Simulation summary

silicon (100) surface in the 2×1 reconstruction with one fluorine atom at each end of every dimer, etch step (*Si)2(*SiF)SiF + HCl(g) → (*Si)2SiClF + *SiHF (HCl breaking the Si-Si dimer bond), 1.18 nm² supercell / HSE06-D3(BJ)//r²SCAN+rVV10 (remark: r2SCAN+rVV10 missed its lab check on barriers) / activation energy from the adsorbed state 1.50 eV / saddle-point energy relative to the separated-reactant asymptote 1.31 eV / reverse activation barrier 2.40 eV / effective activation energy E$_a$,eff (greatest rise from any state to any later state) 1.50 eV
wurtzite gallium mononitride in P6$_3$mc, Fe-on-Ga substitution ($\mathrm{Fe_{Ga}}$), charge 0, spin 5/2, about C3v symmetry, nucleus: N with 3 Ga at 1.95 Å and 1 Fe at 1.97 Å, 1.97 Å from the atom with the most spin / HSE06 / smallest-magnitude principal value of the ¹⁴N hyperfine tensor 4.09 MHz / ¹⁴N principal hyperfine coupling constant (middle by magnitude) 4.09 MHz / largest-magnitude principal component of the nitrogen-14 hyperfine interaction 6.95 MHz / core spin-polarisation contribution to the ¹⁴N Fermi contact term -1.49 MHz
surface reaction SiH$_2$CH$_2$CHCH$_2$_ads → SiHCH$_2$CHCH$_2$_ads + H_ads on NiSi(111), Ni/Si termination / RPBE//rev-vdW-DF2 (remark: the barrier may be too low, as DFT didn't follow the whole path) / forward barrier E$_a$,fwd, referenced to the adsorbed reactant 0.47 eV
4H-SiC in P63mc, N on C's site, 4H polytype, charge +1, on the C site with 4 Si at 1.88 to 1.90 Å, atom: Si with 3 C at 1.86 to 1.87 Å and 1 N at 1.91 Å, 1.9 Å from the defect / HSE06 ΔSCF on r²SCAN geometries (remark: such values missed their lab check; the frozen core may make Si's shifts 10 to 20% too large) / Si 2p core-level shift relative to the same site in the perfect crystal 1.12 eV / Si 2p core-level shift with respect to the site-averaged pristine bulk value 1.10 eV
hydroxylated monoclinic HfO2(-111), with 2.3 terminal OH and 2.3 bridging OH per nm², band of the skeletal bend at C bonded to two C and N (mixed with the Hf-N stretch of NH bonded to C and Hf; skeletal bend at Hf bonded to N and six O; the 4th highest in wavenumber of 4 such; one mode per cell) at the reacting site after the step OH* + aniline → NHPh* + H2O, 1.3 nm² cell / PBEsol (remark: not checked against measurements; the product may have lower forms; less sure, as it couples to atoms that were held) / IR band intensity per simulation cell (electric field along the surface normal) 4.0 km/mol
gaseous MoO2(NH2)2 / PBE0-D3(BJ) / d_Mo-O (central atom-ligand bond) 1.680 Å / d_Mo-N (central atom-ligand bond) 1.934 Å / IAO charge on the central Mo 1.72 e / Bader partial charge on the Mo centre 2.60 e
splitting of surface-bound Si$_2$H$_6$ into 2 surface-bound SiH$_3$ fragments on molybdenum(110) with a pre-existing chlorine coverage of 8.9 atoms per nm², 1.12 nm² surface supercell / optB88-vdW//rev-vdW-DF2 (remark: the same calculation in rev-vdW-DF2 missed its lab check on clean surfaces' barriers; an adsorbed state may be short-lived; the layer rearranges into a higher form than its reference, and a lower one may exist; only an estimate, as no saddle converged) / forward barrier E$_a$,fwd, referenced to the adsorbed reactant 1.69 eV
m-ZrO$_2$($\bar{1}$11) surface hydroxylated with 4.5 bridge-bonded OH per nm², reaction O-H* + BCl3 → O-BCl2* + HCl (first ligand exchange), surface cell area 1.33 nm² / HSE06-D3(BJ)//r²SCAN+rVV10 (remark: not checked against measurements; other bonds change too) / energy of the separated products relative to the separated reactants -2.76 eV / E$_{rxn}$ with the gaseous product still adsorbed, relative to the separated reactants -3.31 eV / energy required to desorb the gaseous product 0.55 eV
titanium(II) fluoride in Fm$\bar{3}$m / rev-vdW-DF2 (remark: open d shells are described poorly without a U; on a k-mesh that can miss the band edges) / calculated E$_g$ 0.45 eV
trisilicon tetranitride, N primary knock-on atom (PKA), β-Si$_3$N$_4$, 182-atom supercell, T = 0 K, single 24.8 eV recoil event, site not on a 3-fold axis, coordinated by 3 Si, initial velocity ≈3° from [11$\bar{2}$0] and 60° from the vector to a bonded atom, N lying 2.5 Å along and 1.4 Å off the recoil line / HSE06 on r²SCAN geometries (remark: not checked against measurements) / maximum potential energy along the trajectory relative to the perfect crystal 20.49 eV
Al(111) bearing 0.9 terrace I per nm², etch step *AlI2 + *I → AlI3(g) (the Al is an adatom, and takes I from the terrace), surface unit cell of 1.10 nm² / r²SCAN+rVV10 (remark: not checked against measurements) / reaction energy with the separated products as the final state 1.48 eV / energy change of the surface reaction up to the adsorbed products, without desorption -0.24 eV / E$_{des}$(product) 1.72 eV
gaseous H2O2, 10 Pa in 100 Pa of N2 / unimolecular rate theory on r²SCAN-D4//PBE0-D3(BJ) (remark: the same calculation in ωB97M-V missed its lab check on main-group rates; faster routes may be missing) / log10 of the upper limit to the total single-step unimolecular decomposition rate in s⁻¹ at 100 °C -16.0 / log10 of the upper limit to the total single-step unimolecular decomposition rate in s⁻¹ at 200 °C -10.5 / log10 of the upper limit to the total single-step unimolecular decomposition rate in s⁻¹ at 300 °C -7.0 / log10 of the upper limit to the total single-step unimolecular decomposition rate in s⁻¹ at 400 °C -4.5 / temperature at which the maximum estimate of the total one-step unimolecular dissociation rate reaches 0.01 s⁻¹ 550 °C
a-InGaZnO (In:Ga:Zn = 1:1:2), H atom (neighbours Zn at 1.67 Å (which has 4 O), Zn at 1.71 Å (4 O); nearest O at 2.35 and 2.45 Å) at interstitial H (charge 0; as H on metal; nearest metals Zn at 1.7 Å, Zn at 1.7 Å, Ga at 2.7 Å, Zn at 3.1 Å and In at 3.2 Å) / HSE06 on r²SCAN geometries (remark: a learned potential made the glass; the structure isn't a minimum in HSE06; this form is never the stable one in HSE06) / Fermi contact term of the ¹H hyperfine interaction 679 MHz / principal value of A(¹H) with the smallest magnitude 678 MHz / ¹H A-tensor principal value (middle by absolute value) 679 MHz / largest-magnitude principal value of the ¹H hyperfine tensor 680 MHz
Mg$_3$Au in P6$_3$cm, DFT-r2SCAN optimised crystal structure / r²SCAN + SOC / Fermi velocity averaged over the Fermi surface 8.69 ×10⁵ m/s
free-standing fluorite-type CeO$_2$ (Fm-3m) nanosheet with (110) faces and 12 cation layers, clean slab / r²SCAN+rVV10 (remark: this method missed its lab check) / interlayer relaxation between cation layers 1 and 2 relative to the bulk (numbered from the surface, averaged over both faces) -13.4 % / interlayer relaxation between cation layers 2 and 3 relative to the bulk (numbered from the surface, averaged over both faces) 6.7 % / interlayer relaxation between cation layers 3 and 4 relative to the bulk (numbered from the surface, averaged over both faces) -2.8 % / interlayer relaxation between cation layers 4 and 5 relative to the bulk (numbered from the surface, averaged over both faces) 1.2 % / interlayer relaxation between cation layers 5 and 6 relative to the bulk (numbered from the surface, averaged over both faces) -0.7 % / interlayer relaxation between cation layers 6 and 7 relative to the bulk (numbered from the surface, averaged over both faces) 0.4 %
one Mo atom on a free-standing 1H-MoTe$_2$ monolayer with a top-bottom Te vacancy pair at the closest possible separation, activated state for permeation through the membrane / r²SCAN+rVV10 (remark: the top is a crossing of two electronic states) / magnitude of z relative to the sheet midplane 1.63 Å / QTAIM charge of Mo 0.34 e / Hirshfeld moment on Mo 0.87 μ_B / total magnetic moment 0 μ_B / d$_{min}$(Mo-Mo) 2.34 Å / shortest Mo-Te distance 2.69 Å